DFT-PBEsol run on tetragonal NbTaC₂(110) surface [No. 123], 6.7 Å film finished: surface energy per unit area = 1.76 J m-2
PET-OMat-S (machine-learned potential) run on rhombohedral Al₂NP(11-20) surface [No. 160], 8.6 Å film finished: surface energy per unit area = 0.45 J m-2
PET-OMAD-S (machine-learned potential) run on tetragonal AgTi₂(110) surface [No. 139], 16.1 Å film finished: surface energy per unit area = 1.86 J m-2
DFT-PBE run on cubic CoSr₂H₆(111) surface [No. 225], 17.2 Å film finished: surface energy per unit area = 0.50 J m-2
DFT-PBEsol run on marcasite-type CrSb₂(001) surface, 4.7 Å film (remark: not the ground state) finished: surface energy per unit area = 0.86 J m-2
MACE-MPA-0 (machine-learned potential) run on tetragonal MoO₂(100) surface, 6.9 Å film finished: surface energy per unit area = 1.15 J m-2
DFT-PBE run on monoclinic Ge₂SiC₃(010) surface [No. 8], 6.4 Å film finished: surface energy per unit area = 0.99 J m-2
MACE-MPA-0 (machine-learned potential) run on In3GaTe2Se2 [C2], (100) surface, 12.2 Å film finished: surface energy per unit area = 0.10 J m-2